First-principles data

r2SCAN+rVV10 predicts that P42/nmc-phase HfO$_{2}$ whose cation sites are 6.25% Gd and whose O sites are 1.56% vacant, the vacancies compensating the dopant (clamped to the polar phase's (001) plane at -3% biaxial strain, in its own lowest orientation, one quasi-random Hf30Gd2O63 cell) has a mean Bader charge of Gd of 2.21 e, a mean Bader charge of Hf of 2.73 e and a mean Bader charge of O of -1.37 e.

r2SCAN+rVV10 gives Gd:Hf$_{0.5}$Zr$_{0.5}$O$_{2}$ in the antipolar Pbca phase, 6.25 cation% Gd, with compensating V_O on 1.56% of O sites (clamped to the polar phase's (111) plane at +2% biaxial strain, in its own lowest orientation, one quasi-random Hf15Zr15Gd2O63 cell) a mean Bader charge of Gd of 2.21 e, a mean Bader charge of Hf of 2.73 e, a mean Bader charge of Zr of 2.69 e and a mean Bader charge of O of -1.36 e.